Computed values

Crystal	Space group	Functional	Theoretical band gap [eV]
Y3Ag2Zn4	C2/m, monoclinic	r2SCAN	0.00